Calculated properties

r2SCAN+SOC gives the zirconium tantalum carbide ZrTaC (space group C2/m) a calculated E_g of 0.0 eV.
HSE06 hybrid DFT predicts that the (101) facet of Cr-Ni compound CrNi5 (space group P4/mmm) (thickness t = 9.5 Å) has a calculated E_g of 0.0 eV.